Calculated properties

YbMnSi (Pnma) was studied in DFT (r2SCAN), where its DOS at the Fermi level equals 0.71 per eV per atom.
Within DFT (r2SCAN), Zr$_{2}$CuSb$_{3}$ (P-4m2) is found to have a DOS at the Fermi level of 0.45 per eV per atom.
Within DFT (r2SCAN), Zr13Bi3 (Amm2) is found to have a DOS at the Fermi level of 0.99 per eV per atom.
Ba$_{3}$Zn$_{2}$Sn$_{3}$ (Cmcm) was studied in DFT (r2SCAN), where its DOS at the Fermi level equals 0.51 per eV per atom.
CsUSeS (R3m) was studied in r2SCAN+rVV10, where its DOS at the Fermi level equals 0.11 per eV per atom.
Within DFT (r2SCAN), YRuSn$_{2}$ (Cmcm) is found to have a DOS at the Fermi level of 0.38 per eV per atom.
Rb$_{3}$Mn$_{2}$S$_{4}$ (C2/c) was studied in r2SCAN+rVV10, where its DOS at the Fermi level equals 0.37 per eV per atom.
Within r2SCAN+rVV10, Y8CN3 (R-3m) is found to have a DOS at the Fermi level of 0.51 per eV per atom.
Sc$_{7}$C$_{2}$Cl$_{10}$ (C2/m) was studied in DFT (r2SCAN), where its DOS at the Fermi level equals 0.23 per eV per atom.
Within DFT (r2SCAN), Sr$_{2}$RhPt$_{3}$In$_{4}$ (P-4m2) is found to have a DOS at the Fermi level of 0.41 per eV per atom.
Within r2SCAN+rVV10, In$_{3}$Te$_{2}$Se (I4/mmm) is found to have a DOS at the Fermi level of 0.47 per eV per atom.
WMoC2 (Imm2) was studied in DFT (r2SCAN), where its DOS at the Fermi level equals 0.045 per eV per atom.
Within DFT (r2SCAN), Y$_{2}$Ni$_{3}$RuAs$_{4}$ (P-4m2) is found to have a DOS at the Fermi level of 0.24 per eV per atom.
Sr2Pd4In3 (Cmce) was studied in DFT (r2SCAN), where its DOS at the Fermi level equals 0.43 per eV per atom.
LaRh2In (P4/mmm) was studied in DFT (r2SCAN), where its DOS at the Fermi level equals 0.23 per eV per atom.
NiNSe (P2$_{1}$/c) was studied in r2SCAN+rVV10, where its DOS at the Fermi level equals 0.41 per eV per atom.
Sc$_{5}$Ru$_{4}$Au (P4/mmm) was studied in DFT (r2SCAN), where its DOS at the Fermi level equals 0.47 per eV per atom.
Nb$_{3}$Ru$_{3}$Ge$_{2}$Si (P31m) was studied in DFT (r2SCAN), where its DOS at the Fermi level equals 0.62 per eV per atom.
CuAgZnGa (F-43m) was studied in DFT (r2SCAN), where its DOS at the Fermi level equals 0.19 per eV per atom.
Within DFT (r2SCAN), CaIrZn$_{3}$ (P4/nmm) is found to have a DOS at the Fermi level of 0.42 per eV per atom.
Ba$_{2}$Pd$_{4}$Al$_{3}$ (Cmce) was studied in DFT (r2SCAN), where its DOS at the Fermi level equals 0.45 per eV per atom.
Within DFT (r2SCAN), Mg3Ag4In2Ga2 (P-3m1) is found to have a DOS at the Fermi level of 0.33 per eV per atom.
Within DFT (r2SCAN), La$_{2}$Pd$_{3}$Sb (P6$_{3}$/mmc) is found to have a DOS at the Fermi level of 0.25 per eV per atom.
CaAg$_{2}$In (Fm-3m) was studied in DFT (r2SCAN), where its DOS at the Fermi level equals 0.41 per eV per atom.